DFT results

We ran MACE-MPA-0 (machine-learned potential) on monoclinic AuRb4HCl2 (No. 10) and found that its K0 is 16 GPa.
We ran PET-MAD-S 1.6 (machine-learned potential) on rhombohedral ordered Sn0.4Ge0.2Si0.4 (No. 166) and found that its mean atomic volume is 26.2 Å^3/atom.
We ran PET-MAD-S 1.6+D3(BJ) (machine-learned potential) on Rb4HCl3 (Cmmm) (at 2 GPa) and found that its mean atomic volume is 30.3 Å^3/atom.
We ran HSE06 on hexagonal Y3CuSi2Al3 (No. 189) (lattice fixed to that of Y3CuGa2Al3) and found that its density of states within about 0.2 eV of the Fermi energy is 0.389 states/eV per atom.
We ran HSE06 on monoclinic AgYCaSrSe4 (No. 10) and found that its calculated E_gap is 1.80 eV.
When rhombohedral ordered Zn0.2Cd0.8S0.4Te0.6 (No. 160) is calculated with r2SCAN, the lowest zone-centre optic mode frequency (negative when imaginary) is 22.24 cm^-1.
We ran r²SCAN+D3(BJ)-ATM on rhombohedral CdSc2O4 (No. 160) (remark: without LO-TO splitting) and found that its highest optical phonon frequency at Γ is 624 cm^-1.
We ran r²SCAN+SOC on tetragonal WGe2 (No. 139) (uniaxially strained by +1.5% along [100]) and found that its mean atomic volume is 15.2 Å^3/atom.
We ran PBEsol on orthorhombic ScAgSiSn (No. 47) and found that its density of states within about 0.2 eV of the Fermi energy is 0.433 states/eV per atom, its average electron speed at the Fermi level is 6.644 10⁵ m/s, its G_VRH is 34.48 GPa, its Hill Young's modulus EH is 91.94 GPa, its free-carrier plasma energy averaged over all directions is 6.195 eV and its (ρλ)_avg over directions is 10.53 10⁻¹⁶ Ω m².
We ran HSE06+D3(BJ) on monoclinic AlInSe3 (No. 12) (remark: doubtful) and found that its me* is 0.18 m_0.
We ran PBEsol on Rb5KO2Te (P4/mmm) and found that its calculated direct band gap is 0.282 eV.
We ran LDA on orthorhombic Mg3Ca3Ge2O2 (No. 42) and found that its calculated E_gap is 0.00 eV.
When TiCoAg (I4mm) is calculated with HSE12s, the mean atomic volume is 14.4 Å^3/atom.
We ran PET-OMat-S (machine-learned potential) on hexagonal Ta2Hf (No. 191) and found that its mean atomic volume is 19.9 Å^3/atom.
We ran N12 on orthorhombic ordered In0.5Ga0.5P (No. 65) and found that its mean atomic volume is 23.5 Å^3/atom.
When LaAuSO2 (P21) is calculated with MACE-MPA-0 (machine-learned potential), the mean atomic volume is 20.1 Å^3/atom.
We ran r2SCAN on trigonal ordered Cd0.2Zn0.8Te (No. 156) ((0001) plane strained biaxially by -1%) and found that its lowest zone-centre optic mode frequency (negative when imaginary) is 15.46 cm^-1, its average high-frequency dielectric constant is 7.641 and its directionally averaged long-wavelength refractive index is 2.764.
When In4PBiSb2 (R3m) is calculated with LDA, the density of states within about 0.2 eV of the Fermi energy is 0.084 states/eV per atom.
When MgMnPt2 (Pmmm) (at 4.5 GPa) is calculated with LDA, the magnetization M is 0.00 μ_B/atom.
When hexagonal Al3LaC3 (No. 194) is calculated with PBEsol, the E_f is -0.18 eV per atom.
We ran HSE06 on Cs2ZnF5 (P4/mmm) (+2% biaxial strain in the (001) plane, other dimensions held) and found that its ΔE vs. the undeformed cell is 2.287 meV atom⁻¹ and its average in-plane stress (tensile positive) is 0.739 GPa.
When cubic Al2RuRh (No. 225) is calculated with LDA, the E_f is -0.93 eV per atom.
We ran PET-OMat-S (machine-learned potential) on orthorhombic SnLi2SSe2 (No. 44) and found that its mean atomic volume is 24.9 Å^3/atom.
We ran r²SCAN+D3(BJ) on Zr3TiS8 (R-3m) and found that its mean atomic volume is 22.4 Å^3/atom.